Calculated properties

H-passivated Ge(100)-2×1 with each dimer atom bonded to one H, reaction Ge-H* + Ge2H6 → Ge-GeH2(GeH3)* + H2, 1.28 nm² surface unit cell, gas-phase pressure of 10 Pa / transition-state theory on optB88-vdW//r2SCAN+rVV10 (remark: not checked against measurements) / lg(k_des/s⁻¹) for gaseous product desorption, T = 250 °C: 11.4
pair of neutral Ne and Pt atoms in vacuum, different orbitals for different spins, lowest state found / scalar-relativistic Hartree-Fock (remark: unlike r2SCAN's) / twice the total spin projection (2S_z) at 1.8 Å: 2
reaction Rh(MeCp)* + O* → Rh(cyclo[C(CH2)CHCHCHCH])* + OH* on Rh(211) / rev-vdW-DF2 (remark: this method puts whole depositions too far uphill) / ΔE of reaction with adsorbates at infinite separation: -0.48 eV
low-density a-InGaZnO4 (ρ = 4.75 g/cm³), O atom (bonded to 2 In, 1 Ga and 1 Zn; 3.35 Å from the defect) at an O vacancy (charge 0; the missing O was bonded to 1 In and 2 Ga; nearest metals In at 1.6 Å, Ga at 1.6 Å, Ga at 2.5 Å, Ga at 3.3 Å and Ga at 3.6 Å) / r2SCAN meta-GGA (remark: such values missed their lab check; a learned potential made the glass; includes a lasting rearrangement of the glass) / C_Q(¹⁷O): 2.65 MHz / ηQ: 0.13
amorphous form of In2O3, In atom (bonded to 5 O and 1 H; to 6 O without the defect; 2.14 Å from the defect) at an O vacancy holding one H (charge +1; as H on metal; the missing O was bonded to 3 In; nearest metals In at 1.9 Å, In at 2.3 Å, In at 2.4 Å, In at 3.4 Å and In at 4.0 Å) / r2SCAN meta-GGA (remark: not checked against measurements; a learned potential made the glass; without the cell's charged background, about 0.2 eV higher per unit of positive charge; with the core hole its sign may differ) / In 1s binding energy shift in the initial-state approximation, relative to the In mean in the pristine film: 0.45 eV / initial-state In 1s core-level binding energy shift relative to the same atom in the defect-free structure: 0.43 eV
CH3CH(CH3)NC(CH3)NC(CH3)CH3 on Ni-terminated δ-Ni2Si(100), indexed with b < a < c / detailed balance with unit sticking on rev-vdW-DF2 (remark: this method missed its lab check on binding energies) / log10(k_des/s⁻¹) at 200 °C: -5.5 / log10(k_des/s⁻¹) at 300 °C: -1.1 / log10(k_des/s⁻¹) at 400 °C: 2.0
w-Al0.75Sc0.25N with Ca at 18.8% of the metal sites and charge-balancing vacancies at 6.25% of the N sites, no applied stress, one SQS realization with cell contents Al27Sc12Ca9N45 / r2SCAN meta-GGA (remark: not checked against measurements) / cell length a: 3.495 Å / c-axis lattice parameter: 4.587 Å
Si, W_i center, μ_tot(q = +1) = 1 μB, μ_tot(q = 0) = 0 μB / DD-r2SCAN / mass-weighted lattice relaxation ΔQ between the +1 and 0 charge states: 1.04 amu^½ Å / ΔR_max between charge states +1 and 0: 0.07 Å
Al-doped anatase TiO2 with 1 Al on the Ti sublattice and 1 H at interstitial sites per 16 f.u., most stable configuration found, cell and ions fully relaxed, P1 symmetry, ideal anatase axes (a ≤ b), single-domain response at fixed strain, T = 0 K / r2SCAN+rVV10 with PBEsol's Born charges and ε∞ (remark: this method missed its lab check) / directionally averaged static relative permittivity εr: 42.7 / static εr (E ∥ a): 50.8 / zero-frequency dielectric constant for E ∥ b: 51.9 / c-axis static κ: 25.3
gaseous Ga(allyl), name: (allyl)gallium / CCSD(T)//ωB97X-D3(BJ) (remark: not checked against measurements) / vertical ionization energy: 7.94 eV / adiabatic ionisation energy: 7.35 eV
gaseous dmp, name: 3-dimethylaminopropyl radical / r2SCAN-D4//ωB97X-D3(BJ) (remark: this method's mean absolute error is over its lab check's limit) / adiabatic electron affinity (AEA): -0.13 eV
hydroxylated α-cristobalite SiO2(101) with 4.9 single silanols per nm², reaction O-H* + SiHCl3 → O-SiHCl2* + HCl (first ligand exchange), lateral cell area of 1.63 nm² / rev-vdW-DF2//r2SCAN+rVV10 (remark: r2SCAN+rVV10 missed its lab check on barriers) / activation barrier relative to the adsorbed state: 0.79 eV / transition state energy with respect to the isolated reactants: 0.41 eV / barrier for the back reaction of the adsorbed products: 1.12 eV / overall activation energy, largest rise from any state to a later one, with desorption included: 0.79 eV
adsorbed MoOCl4 on the O-terminated TiN(111) surface, where O fully occupies the next N layer and every third O carries one H, non-dissociative adsorption, θ = 1.08 nm⁻² / r2SCAN+rVV10 (remark: an idealized termination; a bond of the surface opens) / shortest Cl-Ti bond length between adsorbate and surface: 2.39 Å / shortest O-Ti bond length between adsorbate and surface: 1.91 Å / shortest O-H···O hydrogen bond length, from surface H to acceptor O: 1.61 Å / largest Mo-Cl bond length change upon adsorption: 0.321 Å / largest Mo-O bond length change upon adsorption: 0.214 Å
gas-phase reaction CrI3 → CrI2 + I / ωB97M(2)//PBE0-D3(BJ) / reaction enthalpy for bond cleavage at 298 K: 165.0 kJ mol⁻¹
aqueous reaction HF + [SiF3(OB(OH)3)]⁻ → SiF4 + [B(OH)4]⁻, 1 M in pure H2O, no dissociation, no explicit solvent waters / LC-ωPBE-D3(BJ)/SMD//B3LYP-D4 (remark: ωB97M-V favors borates' fluorination far too much, to judge by measurements; the continuum hydrates HF too weakly; continuum solvation is poor at so high a charge) / Gibbs free energy of reaction at 25 °C: 17.3 kJ mol⁻¹
the reaction cyclo[C(CH2CH3)CCHCHCH]* + O* → cyclo[C(CHCH3)CCHCHCH]* + OH* on Ru(10-15) / optB88-vdW//rev-vdW-DF2 (remark: the same calculation in rev-vdW-DF2 missed its lab check) / Ea relative to separately adsorbed reactants: 1.31 eV
reaction Ta((CH3)3CN)N* → Ta((CH3)3CN)* + N* on N-terminated ε-TaN(10-11) / RPBE//rev-vdW-DF2 (remark: this method puts whole depositions too far uphill) / ΔE of reaction with adsorbates at infinite separation: 0.95 eV
Si-terminated bare CoSi2(111) surface (outermost trilayer Si-Co-Si), Cl atom (bonded to Zr; one of 2 alike) of intact adsorbed ZrCl4, surface coverage 0.91 nm⁻² / r2SCAN ΔSCF on r2SCAN+rVV10 geometries (remark: its lab check passed, but had no case like this; at best metastable, as a reacted form is lower) / Cl 2p3/2 binding energy (referenced to the Fermi level, calibrated to one measured line): 198.07 eV
the gas-phase dissociative ionization e⁻ + TiOI → TiI + O⁺ + 2 e⁻ / PBE0-D3(BJ)//ωB97X-D3(BJ) (remark: not checked against measurements) / Eth (thermochemical, 0 K): 20.65 eV
the gas-phase dissociative ionization e⁻ + ZrCl3(OSiH3) → ZrCl2(OSiH3)⁺ + Cl + 2 e⁻ / r2SCAN-D4//ωB97X-D3(BJ) (remark: not checked against measurements) / Eth (thermochemical, 0 K): 12.26 eV
O interstitial in an amorphous In-Zn mixed oxide (In:Zn = 1:1 by moles of metal), at a site where it rests at charge 0 as a peroxide ion, with O bonded to Zn at 1.97 Å, In at 2.33 Å, In at 2.40 Å, and O bonded to In at 2.17 Å, Zn at 2.35 Å, In at 2.38 Å / HISS (remark: a learned potential made the glass; not checked against measurements, and a related check on crystals missed; one site in one model) / charge-state transition level (0/-2) under the CBM: 0.83 eV / charge-state transition level (0/-2) referenced to the VBM: 2.02 eV
w-AlN:In with In at 4.17% of cation sites, zero pressure, one Al46In2N48 SQS, single-domain state / DFT-LDA (remark: not checked against measurements) / piezoelectric tensor component e33: 1.59 C/m² / piezoelectric tensor component e31: -0.66 C/m² / piezoelectric tensor component e15: -0.37 C/m² / substrate-clamped piezoelectric coefficient (e31,f): -1.14 C/m²
InCl3 on hydroxylated β-Ga2O3(010) (5.8 terminal and 5.8 bridging OH per nm²), non-dissociative adsorption, θ = 0.73 nm⁻² / r2SCAN+rVV10 / net atoms-in-molecules (Bader) charge on the adsorbate: -0.07 e / vacuum-level change caused by the adsorbate: 0.88 eV
SrTiO3 with the perovskite structure, (111) film at +3% biaxial strain, space group Cc, pseudocubic axes a ≤ b ≤ c, single domain at 0 K and fixed strain / DFT (PBEsol) (remark: the same calculation in r2SCAN+rVV10 missed its lab check; the cell is polar, so this may be a frozen ferroelectric's response; omits the quantum motion that keeps real SrTiO3 non-polar) / lowest principal value of the static dielectric constant κ: 50.9 / middle principal value of the diagonalised static permittivity tensor: 60.8 / highest principal value of the static permittivity tensor: 145